Calculated properties

Task: estimate the PET-OMat-S+D3(BJ) (machine-learned potential) result for orthorhombic ZrGeS3Se (Cmc2_1).
Answer: B0 33 GPa

Q: What does DFT-PBEsol give for monoclinic BaCa3Zn4Ge4 (C2/m)?
A: The B0 is 52 GPa.

Q: What does DFT-PBEsol give for tetragonal Rb3KNa4S4 (I4mm)?
A: The B0 is 25 GPa.

Task: estimate the DFT-PBEsol result for rhombohedral HfTiBS (R3m).
Answer: B0 158 GPa

Q: What does PET-MAD-S 1.6 (machine-learned potential) give for monoclinic Li2ScBiTe4 (P2/m)?
A: The B0 is 32 GPa.

Task: estimate the rVV10 result for orthorhombic SnGeSSe (Pmn2_1).
Answer: B0 29 GPa

Task: estimate the PET-OMat-S (machine-learned potential) result for orthorhombic MnPd5 (Cmmm).
Answer: B0 147 GPa

Task: estimate the SevenNet-l3i5 (machine-learned potential) result for hexagonal Zr6PtBiSb (P-6).
Answer: B0 109 GPa

Task: estimate the HSEsol+SOC result for cubic IrPSe (P2_13).
Answer: B0 208 GPa

Q: What does rVV10 give for monoclinic BaSrGe4Sb4 (P2/m)?
A: The B0 is 36 GPa.

Task: estimate the MACE-MPA-0 (machine-learned potential) result for La2Mn4Al3GaC2 (I4mm).
Answer: B0 105 GPa

Task: estimate the rVV10 result for TaPt2SSe5 (P3m1).
Answer: B0 46 GPa